Computed values

Calculations on AgPtW [P4/nmm] (+2.4% biaxial strain in the (001) plane) with r2SCAN (remark: without LO-TO splitting) yield a highest optical phonon frequency at Γ of 213 cm^-1.
With PBEsol, we obtain for PbPt2Ti2Si [P-4m2] (remark: without LO-TO splitting) a highest optical phonon frequency at Γ of 316 cm^-1.
With PBEsol, we obtain for BiNa2LiBr6 [R3] (remark: without LO-TO splitting) a highest optical phonon frequency at Γ of 228 cm^-1.
Calculations on SnGa2Sr3Si [Imm2] (+2.25% shear strain between [001] and [100]) with PBEsol (remark: without LO-TO splitting) yield a highest optical phonon frequency at Γ of 275 cm^-1.
Calculations on IrN2 [P2_1/c] with PBEsol (remark: without LO-TO splitting) yield a highest optical phonon frequency at Γ of 882 cm^-1.
Calculations on ZnCd3Se4 [P3m1] with r2SCAN (remark: without LO-TO splitting) yield a highest optical phonon frequency at Γ of 221 cm^-1.
Calculations on Zn3Pt3Zr2Hf [Amm2] with r2SCAN (remark: without LO-TO splitting) yield a highest optical phonon frequency at Γ of 209 cm^-1.
Calculations on NaClF6 [R-3] with LDA (remark: doubtful: it relaxed to a cell whose proportions differ from the given one's by over 8%; without LO-TO splitting) yield a highest optical phonon frequency at Γ of 589 cm^-1.
With PBEsol, we obtain for Mo2ZrC [P6_3/mmc] (remark: without LO-TO splitting) a highest optical phonon frequency at Γ of 637 cm^-1.
Calculations on ScAlN2 [P-4m2] (at 2 GPa) with r2SCAN (remark: without LO-TO splitting) yield a highest optical phonon frequency at Γ of 677 cm^-1.
Calculations on Mn2CoGa [F-43m] with SevenNet-l3i5 (machine-learned potential) (remark: without LO-TO splitting) yield a highest optical phonon frequency at Γ of 217 cm^-1.
With PBEsol, we obtain for ZnCa2F6 [P-3m1] (remark: without LO-TO splitting) a highest optical phonon frequency at Γ of 496 cm^-1.